Simulation summary

La2AgGa7 (P4mm) by DFT (r2SCAN) -> La 5d electron count per atom (filled states) 2.1, occupied La 5d band center relative to the Fermi level -2.66 eV, La 4f electron count per atom (filled states) 0.2, occupied La 4f band center relative to the Fermi level -1.55 eV, Ag 4d electron count per atom (filled states) 9.6, occupied Ag 4d band center relative to the Fermi level -5.76 eV
Bi2Mn3Sr2O2 (I4/mmm, no. 139) by DFT (r2SCAN) -> Mn 3d electron count per atom (filled states) 5.4, occupied Mn 3d band center relative to the Fermi level -3.98 eV, Bi 6s electron count per atom (filled states) 1.8, occupied Bi 6s band center relative to the Fermi level -11.80 eV, Bi 6p electron count per atom (filled states) 4.5, occupied Bi 6p band center relative to the Fermi level -3.21 eV